When triclinic Cu2O6RhTe (space group P-1, no. 2) is calculated with r²SCAN+U, the total spin magnetic moment with spin-orbit coupling is 0.99 μB per formula unit.

When triclinic Cs2O14Pu3Se2 (space group P-1, no. 2) is calculated with r²SCAN+U, the size of the spin moment per plutonium atom with spin-orbit interaction included is 1.56 μB and the total spin magnetic moment with spin-orbit coupling is 5.62 μB per formula unit.

We ran r2SCAN on Ni2Ru2Ir (space group P21/m) and found that its real relative permittivity (n² − k²) at 633 nm is -14 and its imaginary part of the dielectric constant at a wavelength of 633 nm is 44.

We ran r2SCAN on orthorhombic O2Te (space group Ima2, no. 46) and found that its energy separation between the two highest valence bands is 0.08 eV.

When monoclinic PdRh3Sn4 (space group Pm, no. 6) is calculated with r2SCAN, the per-atom electron population of the occupied Rh(4d) states is 8.5, the centroid of the occupied Rh 4d PDOS (E_F = 0) is -2.40 eV, the per-atom electron population of the occupied Pd(4d) states is 9.3, the centroid of the occupied Pd 4d PDOS (E_F = 0) is -3.46 eV, the per-atom electron population of the occupied Sn(5s) states is 1.4 and the centroid of the occupied Sn 5s PDOS (E_F = 0) is -7.58 eV.

When YZrAs (space group I4/mmm) is calculated with r2SCAN, the net spin moment is 0.13 Bohr magnetons per atom.

We ran r²SCAN+rVV10 on monoclinic Pd2TaTe3 (space group P21/m, no. 11) and found that its unscreened intraband plasma energy is 2.15 eV, its lowest principal unscreened plasma frequency is 0.92 eV, its energy of the lowest-lying plasmon is 16.85 eV, its solar energy absorption of an opaque layer is 57 %, its fraction of daylight transmitted by a 10-nm-thick film is 31 % and its width of the hyperbolic frequency range is 0.00 eV.

We ran r²SCAN+rVV10 on rhombohedral Cs6O6Pa (space group R-3, no. 148) and found that its net spin moment is 0.08 Bohr magnetons per atom.